Simulation summary

vdW-DF-cx run on BN (P-6m2), sheet, 2 layers finished: hole conductivity effective mass (directional harmonic mean) = 1.375 m0
PET-OMAD-S (machine-learned potential) run on Ti2CuAl (Pmmm) finished: volume = 15 Å³/atom
r²SCAN run on PtSeTe (P3m1) finished: density of states within about 0.2 eV of the Fermi energy = 0.283 states/eV per atom, average band velocity magnitude at E_F = 5.371 10⁵ m/s
LAK run on GeSb2Se2Te2, two-dimensional structure (remark: doubtful) finished: electron affinity χ = 5.4 eV